Calculated properties

Task: estimate the r2SCAN+rVV10 result for a surface Ru atom (bonded to H, 6 Al and 4 Ru, and to C and N of the adsorbate; 0.2 Å above the adsorbate-free surface's top heavy atom) beside reacted Ta(NMe2)5 (split into C8H24N4Ta (on Al and Ru), C2H5N (on Al and Ru) and H (on Ru)) on bare RuAl(110) (coverage 1.00 per nm²) (remark: other products may be lower).
Answer: d(Ru–N_ads) 2.15 Å